Task: estimate the r2SCAN result for the interstitial-substitutional C-P pair (P on the Mo site) in molybdenum (Mo) [Im-3m] (separated by 3.54 Å, 2 host atoms adjacent to both, 6 Mo around C, 108-site supercell).
Answer: off-center displacement of P 0.07 Å